First-principles data

We ran r²SCAN+rVV10 on C4H13GaN2 (P-1) and found that its average electron effective mass is 0.71 m0.
We ran DFT (r2SCAN) on Mg4Ag2Ga5 (P2/m) and found that its C11 is 109 GPa, its C12 is 42.3 GPa, its C13 is 55.2 GPa, its C22 is 84.6 GPa, its C23 is 44.0 GPa and its C33 is 104 GPa.